First-principles data

compound & symmetry & case & method & remark & result \\
\hline
interstitial H in a stack of amorphous HfO2 between W(110) electrodes with 6.2 more O per nm² & - & 3.8 Å inside the electrode from interface 1, 8.8×10¹³ per cm² & HSE06 hybrid DFT & one site in one model & net atomic charge of H from Bader analysis -0.57 e \\
amorphous HfAl2O5 & - & reaction Al-O + NH3 → Al-NH2 + H-O of one molecule with one Al-O bond, at one 1.79 Å bond picked as typical, with the attacked Al bonded to 4 O, and the leaving O to 1 Al and 2 Hf at angles of 120° and 128° to the bond & PBE0-D3(BJ) on r2SCAN+rVV10 geometries & the same calculation in r2SCAN+rVV10 missed its lab check on reaction energies; a learned potential made the glass; other bonds change too; the search is unsure in glasses with a metal; the attacked bond doesn't fully break & energy change on reaction, starting from the free gas and the gas-free glass (negative when favoured) 1.28 eV \\
Σ3 (111)[1-10] symmetric tilt CSL boundary in CsCl-type NiAl with Ni substituted by Co & - & A = 0.57 nm² per solute & RPBE & not checked against measurements & impurity segregation energy at the most favourable site with respect to a substitutional lattice site in bulk NiAl (negative = exothermic) -0.04 eV \\
Al₃Sc & Pm-3m & Ga incorporated on the Al sublattice & r2SCAN meta-GGA & not checked against measurements & formation energy above that of the most favorable Ga site, at the Al-rich extreme where the formation energy of a native defect falls to zero 0.00 eV; formation energy above that of the most favorable Ga site, at the Sc-rich extreme where the formation energy of a native defect falls to zero 0.00 eV; formation energy relative to the most stable Ga site, at the midpoint of the chemical potential range 0.00 eV \\
hydrogen interstitial (H_i) in amorphous Ga₂O₃ & - & - & HSE06 + transition-state theory with r2SCAN prefactors & a learned potential made the glass; the activation energy is too high, to judge by measurements & standard deviation among samples of the activation energy of the defect diffusivity D, charge +1, 100 to 400 °C 0.16 eV \\
Co(0001) (FM state) with Ti on one Co site 4.0 Å deep & - & - & r2SCAN+rVV10 on rescaled rev-vdW-DF2 geometries & the same calculation in rev-vdW-DF2 missed its lab check on pure metals & E_sub (Ti from Ti(s), Co to FM Co(s)) -0.26 eV \\
CCHCH₂CCCH₂CHC/Ir(211) adsorption system & - & - & RPBE//rev-vdW-DF2 & the same calculation in rev-vdW-DF2 missed its lab check & formation energy with CH₄(g) and H₂(g) as reference states 10.32 eV \\
diamond cubic Si & Fd-3m & Au on Si's site next to interstitial O, charge 0, Cs symmetry, local vibrational mode: the 2nd highest of 2, mostly of atoms other than the defect's O & r2SCAN meta-GGA & - & mode KE fraction on one Si (1.63 Å from defect O) 0.49; mode KE fraction on one Si (1.62 Å from defect O) 0.43; fractional contribution of the defect's oxygen atom to the kinetic energy of the mode 0.04 \\
germanium-doped tetragonal-phase Hf₀.₅Zr₀.₅O₂ (P42/nmc), doping level 6.25% of cation sites & - & polar-phase (001) in-plane lattice, ε_∥ = 0%, this phase in its lowest-energy epitaxial orientation, single quasirandom Hf₁₅Zr₁₅Ge₂O₆₄ supercell & GGA-PBEsol & the same calculation in r2SCAN+rVV10 missed its lab check; the tetragonal cell is distorted, and is tetragonal only on average & ΔE vs. polar Pca21 film 7.2 meV per formula unit \\
amorphous Si₂N₂O with surface coverages of 1.7 nm⁻² for NH₂, 3.4 nm⁻² for OH and 3.4 nm⁻² for NH & - & reaction O-H* + Si2H6 → O-SiH3* + SiH4, at a gas pressure of 10 Pa, in a 1.18 nm² simulation cell & transition-state theory on rev-vdW-DF2//r2SCAN+rVV10 & this method missed its lab check on sticking probabilities; its edge-sharing tetrahedra may be unusually reactive; one patch of a glass that a learned potential made; the slab has a lower form; with estimated vibrations & log10 of the net rate per site in s⁻¹ at 150 °C, ignoring competing reactions -14.3; log10 of the net rate per site in s⁻¹ at 250 °C, ignoring competing reactions -11.5; log10 of the net rate per site in s⁻¹ at 350 °C, ignoring competing reactions -9.7; log10 of the net rate per site in s⁻¹ at 450 °C, ignoring competing reactions -8.3 \\
hydrogen interstitial (H_i) in a-In-Ga-Zn-O with In:Ga:Zn = 1:2:1 & - & 171-atom supercell, sample 7 & r2SCAN + transition-state theory & a learned potential made the glass; the activation energy is too high, to judge by measurements & E_a(D) of the defect (q = +1, 100–400 °C) 1.19 eV; log10 D_0 (cm²/s), q = +1, 100–400 °C -1.6 \\
amorphous Ga-Zn oxide (Ga:Zn = 2:1) & - & Ga atom (neighbours O at 1.82, 1.88 and 1.94 Å; H at 1.58 Å; nearest metal Zn at 2.88 Å; 1.58 Å from the defect) at interstitial H (charge -1; as H on metal; nearest metals Ga at 1.6 Å, Ga at 1.9 Å, Ga at 2.6 Å, Zn at 2.7 Å and Zn at 3.2 Å) & HSE06 on r2SCAN geometries & such values missed their lab check; a learned potential made the glass; usually not the lowest form at this charge; the sign means little, as η is near 1 & gallium-71 quadrupolar coupling C_Q 27.6 MHz; electric-field-gradient (EFG) asymmetry η 0.94 \\